First-principles data

Calculations on a Zn atom (bonded to 5 O; 2.67 Å from the defect) at interstitial H (charge +1; as a hydroxyl; nearest metals Ga at 2.4 Å, Ga at 2.7 Å, Zn at 2.7 Å, Ga at 2.8 Å and Ga at 3.2 Å) in InGaZnO4 (amorphous) with DFT (r2SCAN) (remark: such values missed their lab check; a learned potential made the glass; includes a lasting rearrangement of the glass) yield a ⁶⁷Zn quadrupole coupling constant (C_Q) of -11.0 MHz and an electric-field-gradient (EFG) asymmetry η of 0.25.
Calculations on a Zn atom (bonded to 4 O; 4.00 Å from the defect) at interstitial H (charge -1; as H on metal; nearest metals Zn at 1.7 Å, Zn at 2.0 Å, Zn at 2.2 Å, Zn at 3.0 Å and Ga at 3.2 Å) in amorphous Ga-Zn oxide (Ga:Zn = 1:5) with DFT (r2SCAN) (remark: such values missed their lab check; a learned potential made the glass; usually not the lowest form at this charge) yield a ⁶⁷Zn quadrupole coupling constant (C_Q) of -18.0 MHz and an electric-field-gradient (EFG) asymmetry η of 0.86.
Calculations on a Zn atom (bonded to 4 O at 1.87 to 2.17 Å) in non-crystalline In–Ga–Zn oxide with [In]:[Ga]:[Zn] = 1:1:2 (pristine structure from quench run 1) with DFT (r2SCAN) (remark: such values missed their lab check; a learned potential made the glass; the sign means little, as η is near 1) yield a ⁶⁷Zn quadrupole coupling constant (C_Q) of 28.7 MHz and an electric-field-gradient (EFG) asymmetry η of 0.92.
Calculations on a Zn atom (bonded to 5 O; 3.13 Å from the defect) at interstitial H (charge -1; as H on metal; nearest metals Zn at 1.7 Å, Zn at 1.8 Å, Zn at 2.5 Å, Zn at 2.6 Å and Zn at 3.0 Å) in amorphous indium zinc oxide with an atomic In:Zn ratio of 1:3 with HSE06 on r2SCAN geometries (remark: such values missed their lab check; a learned potential made the glass; usually not the lowest form at this charge; includes a lasting rearrangement of the glass) yield a ⁶⁷Zn quadrupole coupling constant (C_Q) of -21.4 MHz.
With LAK on r2SCAN geometries, we obtain for a Zn atom (bonded to 4 O; 2.95 Å from the defect) at an O vacancy holding one H (charge -1; as H on metal; the missing O was bonded to 4 Zn; nearest metals Zn at 1.9 Å, Zn at 2.1 Å, Zn at 2.1 Å, Zn at 2.8 Å and Zn at 3.0 Å) in non-crystalline In–Ga–Zn oxide with [In]:[Ga]:[Zn] = 1:1:4 (remark: such values missed their lab check; a learned potential made the glass; it may ionize in a larger cell; metals trap two of the electrons, and in HSE06 such forms are almost never as stable as charge +1) a ⁶⁷Zn quadrupole coupling constant (C_Q) of -13.5 MHz.
Calculations on a Zn atom (bonded to 4 O; 3.85 Å from the defect) at interstitial H (charge -1; as a hydroxyl; nearest metals Zn at 2.3 Å, Zn at 2.4 Å, Zn at 2.4 Å, Zn at 2.5 Å and In at 2.8 Å) in amorphous indium zinc oxide with an atomic In:Zn ratio of 1:5 with LAK on r2SCAN geometries (remark: such values missed their lab check; a learned potential made the glass; it may ionize in a larger cell; metals trap two of the electrons, and in HSE06 such forms are almost never as stable as charge +1) yield a ⁶⁷Zn quadrupole coupling constant (C_Q) of -20.2 MHz.
With DFT (r2SCAN), we obtain for a Zn atom (bonded to 4 O at 1.94 to 2.06 Å) in non-crystalline In–Ga–Zn oxide with [In]:[Ga]:[Zn] = 1:2:1 (pristine structure from quench run 2) (remark: such values missed their lab check; a learned potential made the glass) a ⁶⁷Zn quadrupole coupling constant (C_Q) of -18.3 MHz and an electric-field-gradient (EFG) asymmetry η of 0.78.
With LAK on r2SCAN geometries, we obtain for a Zn atom (bonded to 4 O; 3.40 Å from the defect) at an O vacancy holding one H (charge +1; as H on metal; the missing O was bonded to 2 In and 2 Zn; nearest metals Zn at 1.8 Å, Zn at 1.9 Å, In at 2.0 Å, In at 2.6 Å and In at 3.7 Å) in non-crystalline In–Ga–Zn oxide with [In]:[Ga]:[Zn] = 4:2:3 (remark: such values missed their lab check; a learned potential made the glass) a ⁶⁷Zn quadrupole coupling constant (C_Q) of -16.6 MHz.
With DFT (r2SCAN), we obtain for a Zn atom (bonded to 4 O; to 5 O without the defect; 3.85 Å from the defect) at an O vacancy holding two H (charge 0; as two H on metals; the missing O was bonded to 2 In, 1 Ga and 1 Zn; nearest metals In at 2.1 Å, In at 2.1 Å, Ga at 2.3 Å, Zn at 2.8 Å and Ga at 3.3 Å) in amorphous In-Ga-Zn oxide (In:Ga:Zn = 3:1:2) (remark: such values missed their lab check; a learned potential made the glass; includes a lasting rearrangement of the glass) a ⁶⁷Zn quadrupole coupling constant (C_Q) of -22.7 MHz and an electric-field-gradient (EFG) asymmetry η of 0.43.
With HSE06 on r2SCAN geometries, we obtain for a Zn atom (bonded to 4 O at 1.90 to 2.08 Å) (the higher in coupling of 2 such) in amorphous In-Ga-Zn oxide (In:Ga:Zn = 2:1:2) (defect-free, quenched sample 4) (remark: such values missed their lab check; a learned potential made the glass) a ⁶⁷Zn quadrupole coupling constant (C_Q) of 18.8 MHz.